First-principles data

crystal, case, method, remark, result
bond scission in adsorbed SiHCl3 yielding SiCl3* + H* on the Si/Ti-terminated (131) plane of the C54 polymorph of TiSi2 (Miller indices for a < b < c), -, harmonic transition-state theory on optB88-vdW//rev-vdW-DF2, the same calculation in rev-vdW-DF2 missed its lab check on barriers; further bonds break past the saddle, "log10 of the forward rate constant in s⁻¹ (200 °C) 12.2; log10 of the forward rate constant in s⁻¹ (300 °C) 12.4; log10 of the forward rate constant in s⁻¹ (400 °C) 12.5; log10 of the backward rate constant in s⁻¹ (300 °C, per site at unit coverages) 1.4; log10 of the reaction probability per collision from the gas (300 °C) 0.0"
"O-transfer step from adsorbed CH2CHCH2O to the Ru(0001) surface, CH2CHCH2O* → CH2CHCH2* + O*", -, harmonic transition-state theory on RPBE//rev-vdW-DF2, -, "log10 of the forward rate constant in s⁻¹ (200 °C) 7.3; log10 of the forward rate constant in s⁻¹ (300 °C) 8.3; log10 of the forward rate constant in s⁻¹ (400 °C) 9.1; log10 of the backward rate constant in s⁻¹ (300 °C, per site at unit coverages) 0.1"
elementary step BF(ads) + H(ads) → HF(ads) + B(ads) on Ir(111), -, harmonic transition-state theory on rev-vdW-DF2, "this method missed its lab check on barriers; the saddle is only one stage's, and another may be higher; DFT didn't follow the whole path", "log10 of the forward rate constant in s⁻¹ (200 °C, per site at unit coverages) -11.0; log10 of the forward rate constant in s⁻¹ (300 °C, per site at unit coverages) -6.8; log10 of the forward rate constant in s⁻¹ (400 °C, per site at unit coverages) -3.8; log10 of the backward rate constant in s⁻¹ (300 °C, per site at unit coverages) 11.4"
MoO2Br2* + Al* → MoO2Br* + AlBr* on Mo(111), -, harmonic transition-state theory on rev-vdW-DF2, this method missed its lab check on barriers, "log10 of the forward rate constant in s⁻¹ (200 °C, per site at unit coverages) 4.7; log10 of the forward rate constant in s⁻¹ (300 °C, per site at unit coverages) 6.1; log10 of the forward rate constant in s⁻¹ (400 °C, per site at unit coverages) 7.1; log10 of the backward rate constant in s⁻¹ (300 °C, per site at unit coverages) 5.0"
SiH2F(ads) → SiH2(ads) + F(ads) on hexagonal MoSi2(10-11) (Si termination), -, harmonic transition-state theory on RPBE//rev-vdW-DF2, the surface itself rearranges; a pose with a barely broken bond is lower; further bonds break past the saddle, log10 of the forward rate constant in s⁻¹ (200 °C) 11.5; log10 of the forward rate constant in s⁻¹ (300 °C) 11.6; log10 of the forward rate constant in s⁻¹ (400 °C) 11.8
the reaction Me-amd* + HI* → HMe-amd* + I* on Cu(111), "HMe-amd: N,N'-dimethylacetamidine, Me-amd: N,N'-dimethylacetamidinate", harmonic transition-state theory on rev-vdW-DF2, "this method missed its lab check on barriers; probably too high; no saddle, as the path falls straight to the products", "log10 of the forward rate constant in s⁻¹ (200 °C, per site at unit coverages) 13.0; log10 of the forward rate constant in s⁻¹ (300 °C, per site at unit coverages) 13.1; log10 of the forward rate constant in s⁻¹ (400 °C, per site at unit coverages) 13.1; log10 of the backward rate constant in s⁻¹ (300 °C, per site at unit coverages) 1.0"
reaction MoH(NH2)Cp2* → MoHCp2* + NH2* on Mo/N-terminated β-Mo2N(001), -, harmonic transition-state theory on r²SCAN+rVV10//rev-vdW-DF2, the same calculation in rev-vdW-DF2 missed its lab check on barriers, "log10 of the forward rate constant in s⁻¹ (200 °C) 7.2; log10 of the forward rate constant in s⁻¹ (300 °C) 8.3; log10 of the forward rate constant in s⁻¹ (400 °C) 9.0; log10 of the backward rate constant in s⁻¹ (300 °C, per site at unit coverages) 7.1"
the reaction NbF5* + SiI3* → NbF4* + SiFI3* on Si-terminated NbSi2(10-12), -, harmonic transition-state theory on rev-vdW-DF2, this method missed its lab check on barriers; further bonds break past the saddle, "log10 of the forward rate constant in s⁻¹ (200 °C, per site at unit coverages) 7.2; log10 of the forward rate constant in s⁻¹ (300 °C, per site at unit coverages) 8.0; log10 of the forward rate constant in s⁻¹ (400 °C, per site at unit coverages) 8.5; log10 of the backward rate constant in s⁻¹ (300 °C, per site at unit coverages) 9.4"
"Cl-transfer step from adsorbed AlCl2 to the Rh(111) surface, AlCl2* → AlCl* + Cl*", -, harmonic transition-state theory on optB88-vdW//rev-vdW-DF2, the same calculation in rev-vdW-DF2 missed its lab check on barriers, "log10 of the forward rate constant in s⁻¹ (200 °C) 10.3; log10 of the forward rate constant in s⁻¹ (300 °C) 10.7; log10 of the forward rate constant in s⁻¹ (400 °C) 11.0; log10 of the backward rate constant in s⁻¹ (300 °C, per site at unit coverages) 9.7"
"SiH2Cl_ad → SiHCl_ad + H_ad on PtSi (011) (Si-terminated, axes b < a < c)", -, harmonic transition-state theory on rev-vdW-DF2, this method missed its lab check on barriers, "log10 of the forward rate constant in s⁻¹ (200 °C) 7.1; log10 of the forward rate constant in s⁻¹ (300 °C) 8.0; log10 of the forward rate constant in s⁻¹ (400 °C) 8.6; log10 of the backward rate constant in s⁻¹ (300 °C, per site at unit coverages) 5.6"
reaction NiO(EtCp)* → Ni(EtCp)* + O* on Ni(111), -, harmonic transition-state theory on r²SCAN+rVV10//rev-vdW-DF2, the same calculation in rev-vdW-DF2 missed its lab check on barriers, "log10 of the forward rate constant in s⁻¹ (200 °C) 9.6; log10 of the forward rate constant in s⁻¹ (300 °C) 10.2; log10 of the forward rate constant in s⁻¹ (400 °C) 10.5; log10 of the backward rate constant in s⁻¹ (300 °C, per site at unit coverages) 10.5"
dissociation of adsorbed SiBr3 into SiBr2* and Br* on Si-terminated Mo3Si(110), -, harmonic transition-state theory on r²SCAN+rVV10//rev-vdW-DF2, the same calculation in rev-vdW-DF2 missed its lab check on barriers, "log10 of the forward rate constant in s⁻¹ (200 °C) 10.3; log10 of the forward rate constant in s⁻¹ (300 °C) 10.8; log10 of the forward rate constant in s⁻¹ (400 °C) 11.1; log10 of the backward rate constant in s⁻¹ (300 °C, per site at unit coverages) 10.5"
bond-breaking step that turns adsorbed CH3N(CH2)CH2 into adsorbed CH3N(CH)CH2 plus hydrogen adatom on Al/Rh-terminated RhAl(110), -, harmonic transition-state theory on optB88-vdW//rev-vdW-DF2, the same calculation in rev-vdW-DF2 missed its lab check on barriers, "log10 of the forward rate constant in s⁻¹ (200 °C) 4.8; log10 of the forward rate constant in s⁻¹ (300 °C) 6.2; log10 of the forward rate constant in s⁻¹ (400 °C) 7.3; log10 of the backward rate constant in s⁻¹ (300 °C, per site at unit coverages) 5.3"
Ta(NH3)Cl5* isomerization to Ta(HCl)(NH2)Cl4* on ε-TaN(10-11) (N termination), -, harmonic transition-state theory on r²SCAN+rVV10//rev-vdW-DF2, "the same calculation in rev-vdW-DF2 missed its lab check on barriers; only an estimate, as no saddle converged", log10 of the forward rate constant in s⁻¹ (200 °C) -16.6; log10 of the forward rate constant in s⁻¹ (300 °C) -11.0; log10 of the forward rate constant in s⁻¹ (400 °C) -7.0; log10 of the backward rate constant in s⁻¹ (300 °C) 13.1
elementary step NH(ads) + O(ads) → OH(ads) + N(ads) on W(110), -, harmonic transition-state theory on optB88-vdW//rev-vdW-DF2, the same calculation in rev-vdW-DF2 missed its lab check on barriers, "log10 of the forward rate constant in s⁻¹ (200 °C, per site at unit coverages) -3.9; log10 of the forward rate constant in s⁻¹ (300 °C, per site at unit coverages) -0.9; log10 of the forward rate constant in s⁻¹ (400 °C, per site at unit coverages) 1.2; log10 of the backward rate constant in s⁻¹ (300 °C, per site at unit coverages) 8.1"
the reaction SiH2I* → SiH2* + I* on Si-terminated CoSi2(111), -, harmonic transition-state theory on rev-vdW-DF2, this method missed its lab check on barriers, "log10 of the forward rate constant in s⁻¹ (200 °C) 12.0; log10 of the forward rate constant in s⁻¹ (300 °C) 12.1; log10 of the forward rate constant in s⁻¹ (400 °C) 12.1; log10 of the backward rate constant in s⁻¹ (300 °C, per site at unit coverages) 8.5"